Calculations on RuFe2Ni (P4/mmm) with PBEsol yield a ρ of 9.757 g/cm3, an average nearest-neighbor distance ⟨dNN⟩ of 2.443 angstrom, a unit cell dimension a of 2.982 angstrom, a lattice constant c of 5.196 angstrom and a ⟨d⟩ from the Ni site to its 14 NNs of 2.611 angstrom. Calculations on ordered Sn₀.₅Si₀.₅O₂ (Cmmm, no. 65) (-3% biaxial strain in the (001) plane, other dimensions held) with PBE yield a strain energy per atom of 30.66 meV per atom and a mean in-plane stress σ∥ (positive = tensile) of -17.43 GPa. Calculations on ordered GeS₀.₂₅Se₀.₇₅ (Pmc2₁, no. 26) (-2% uniaxial strain along [100]) with HSE06@PBE yield a calculated minimum vertical band gap of 1.413 eV. Calculations on ordered Ga₀.₅Al₀.₅P (P3m1, no. 156) with LDA (remark: doubtful) yield an electron effective mass of 0.18 m₀.